[GGA-PBEsol] a-SiO₂ surface at a coverage of 4.1 OH/nm², band of the Si-O stretch of O bonded to Hf and Si (mixed with the symmetric Hf-O stretch of O bonded to Hf and Si; motion of the slab's own bonds; the higher in wavenumber of 2 such; one mode per cell) at the reacting site before the step O-H* + (O)2HfCl2* → (O)3HfCl* + HCl (earlier: HfCl4 binds at O-H and loses Cl as HCl, then the grafted group loses Cl as HCl to another O-H), 1.5 nm² supercell (remark: not checked against measurements; one small patch, and a learned potential made the glass): infrared intensity per cell for polarization perpendicular to the surface = 400 km/mol
[r²SCAN+rVV10 on rev-vdW-DF2 geometries] bare (001) surface of the monoclinic polymorph of WO₃, ordered monolayer of the phosphonic acid C11H25O3P (R-PO(OH)2 → RPO3H* + H*, R = undecyl, H* on a surface anion), packing density 1.84 molecules/nm², 1 per supercell (remark: this kind of calculation missed its lab check; such changes were mostly too negative; protons moved, so the layer isn't quite the equation's product): change in work function after coating, taken as the vacuum-level step with band bending neglected = -1.25 eV
[PBE0-D3(BJ)] the gas-phase reaction SiBr(NMe2)3 → Si(NMe2)3 + Br: d(Si-Br) to the leaving ligand in the reactant = 2.273 Å, total Wiberg-Mayer bond order to the dissociating ligand = 0.77, reciprocal of the compliance constant of the bond that breaks = 163 N/m, q_Bader(LG), reactant (LG = leaving group) = -0.75 e, electronic dissociation energy to unrelaxed fragments = 440 kJ mol⁻¹
[r²SCAN+rVV10] bare Ru(0001) surface, MoCl5 adsorbed on a full inhibitor layer of acetic acid (bound by AcOH → C2H3O2* + ½ H2; 7.6 per nm²), less one molecule per cell,, 1.57 nm² surface unit cell (remark: the adsorbed precursor is ionized, so this holds only at about one per cell): shortest Cl–H distance between the molecule and an inhibitor (Cl in the molecule, H in the inhibitor) = 2.55 Å, z(Mo, precursor) − z(top heavy atom, undisturbed layer) = 2.3 Å, net QTAIM (Bader) charge of the adsorbed species = -0.81 e
[PBEsol ΔSCF on r²SCAN+rVV10 geometries] pristine Cu(111), C atom (bonded to 3 H and C; one of 4 alike) of intact adsorbed SiH3(NiPr2), θ = 1.14 nm⁻² (remark: not checked against measurements; at best metastable, as a reacted form is lower; the hole is probably overscreened in this small cell): vacuum-referenced C 1s binding-energy shift (work function of the adsorbate-free surface added) vs. gas-phase SiH₃(NiPr₂) (C bonded to 3 H and C) = -0.94 eV
[r²SCAN+rVV10//rev-vdW-DF2] SiCl₄(ads) on Co(0001) (remark: the same calculation in rev-vdW-DF2 missed its lab check): binding energy to the surface (negative if bound) = -0.54 eV, formation energy referenced to gas-phase HCl, SiH₄ and H₂ = -3.87 eV
[ωB97M-V//ωB97X-D3(BJ)] pre-reactive complex for gas-phase ligand exchange between SiHCl₃ and Al(C₂H₅)₃ to form SiCl₃CH₂CH₃ and AlH(C₂H₅)₂, singlet state (remark: not checked against measurements): ΔH_298 with respect to the isolated reactants = -24.6 kJ mol⁻¹
[r²SCAN+rVV10] isolated slab of 8 cation layers cleaved from bulk rutile TiO₂ (P42/mnm) along the (110) plane, bare surfaces (remark: not checked against measurements; the k-mesh can miss a band edge): E_vac − E_CBM(bulk) averaged over both faces = 5.28 eV
[LAK on r²SCAN geometries] amorphous In-Ga-Zn oxide (In:Ga:Zn = 3:1:1), O atom (bonded to 2 In and 2 Zn; 3.83 Å from the defect) at interstitial H (charge +1; as a hydroxyl; nearest metals In at 2.5 Å, Zn at 2.6 Å, In at 2.8 Å, In at 2.8 Å and Zn at 2.8 Å) (remark: such values missed their lab check; a learned potential made the glass; includes a lasting rearrangement of the glass): C_Q (e²qQ/h) of ¹⁷O = 2.48 MHz
[GGA-PBEsol] Si-doped polar orthorhombic ZrO₂ (Pca2₁) with Si on 6.25% of cation sites, fully relaxed, one Zr₃₀Si₂O₆₄ special quasirandom structure (SQS), single-domain, x_1 along the long axis and x_3 along P, with P referenced to fluorite (remark: not checked against measurements): d33,f with in-plane substrate clamping, along c = -4.53 pm/V
[ωB97M-V//ωB97X-D3(BJ)] gas-phase ion-pair dissociation e⁻ + AlF(OH) → Al(OH)⁺ + F⁻ + e⁻ (remark: not checked against measurements): reaction threshold energy from thermochemistry at 0 K = 10.14 eV
[ωB97X-D3(BJ)] gas-phase reaction Al(CH3CH(CH3)O)(CH3)2 + Si(O)(OSiH3)3 → Al(CH3CH(CH3)O)(CH2)(CH3) + Si(OH)(OSiH3)3, second reactant: a molecular model of a non-bridging oxygen, which is an Si-O radical; surface modeled: silica: first product's Hirshfeld charge on aluminum = 0.58 e, O-H distance (new bond, second product) = 0.96 Å, Mayer bond order of the new O-H bond in the second product = 0.93, O Hirshfeld charge (reaction site, product 2) = -0.31 e